formula & system & functional & remark & migration barrier of the Pt interstitial or interstitialcy (along [-101]) [eV] & migration barrier of the Pt interstitial or interstitialcy (along [1-21]) [eV] \\
\hline
platinum interfacial diffusion at the coincidence-lattice interface of Cu(111) against Si3N4(0001) in its β phase & surface cell ratio 9:1, misorientation 0°, ε1 = -0.3% and ε2 = -0.3% in Si3N4 & RPBE & the same calculation in r2SCAN missed its lab check; an idealized interface; may depend on the cell's width & 1.97 & 1.97 \\